Computed values

Sc2Ir (Fd-3m); DFT (r2SCAN); 1D u_rms(Sc) at 298 K: 0.090 Å; 1D u_rms(Ir) at 298 K: 0.094 Å
LaPd2Si2 (I4/mmm); DFT (r2SCAN); 1D u_rms(La) at 298 K: 0.074 Å; 1D u_rms(Pd) at 298 K: 0.090 Å; 1D u_rms(Si) at 298 K: 0.081 Å